First-principles data

r²SCAN+rVV10 predicts that cubic Sr₃Zn₃As₄ (space group I4̄3d, cubic) (remark: without LO-TO splitting) has a highest phonon wavenumber at q = 0 (without LO–TO splitting) of 208 1/cm.